Calculated properties

crystal	case	functional	remark	r(H–C) for the bond formed, product structure [Å]	r(Ru–H) for the bond formed, product structure [Å]
Cu2O(100) with 5.6 bridging OH per nm² (a model of copper's native oxide), carrying the product of Ru(cymene)(chd) → C16H21Ru* + H* (by C-H scission, and then H2O leaves to the gas, taking the surface's OH with it)	reaction Ru(cymene)(C6H7)* + H2 → RuH(C6H7)(cymene·H)*, 1.43 nm² cell	r²SCAN+rVV10	the precursor's own reaction is doubtful	1.27	1.64